DFT results

According to hybrid DFT (HSE06), YMnTeO6 in C2/c, #15 has a magnitude of the largest Mn magnetic moment within atomic spheres of 3.35 μ_B. According to DFT (r2SCAN), FeIr6Zn in P4/mmm has a max. atomic-sphere spin moment ms of 3.18 μ_B. According to DFT (r2SCAN), CaCrMnC2 in I-4m2, #119 (remark: metallic, and in good metals electrons carry most of the heat) has a Pugh's ductility index (B/G) of 2.15, a longitudinal acoustic velocity of 6.25 km/s, a shear wave velocity of 3.35 km/s, an average elastic wave velocity vm of 3.74 km/s, a Debye temperature of 474 K and a glass limit of κ_lat of 1.3 W/m·K. According to DFT (r2SCAN), LaZn2GeN in Cmcm, #63 has a Zn–N nearest-neighbor distance of 1.99 Å, a Zn–Ge nearest-neighbor distance of 2.53 Å and a La–N nearest-neighbor distance of 2.70 Å.